DFT results

Calculations on Rb₂NaRhI₂Br₄ (C2/m) with HSE06 (remark: doubtful: it includes the strain energy of another functional's geometry) yield a mixing enthalpy with respect to P3̄m1 Rb₂NaRhBr₆ and P3̄m1 Rb₂NaRhI₆ of -1.251 meV per atom.